- TaWIr10 [C2/m]: vdW-DF-C09 (remark: doubtful: it includes the strain energy of another functional's geometry) E_f -0.3 eV per atom
- K2TiH6 [P-62m]: LDA (remark: doubtful: it includes the strain energy of another functional's geometry) E_f -0.4 eV per atom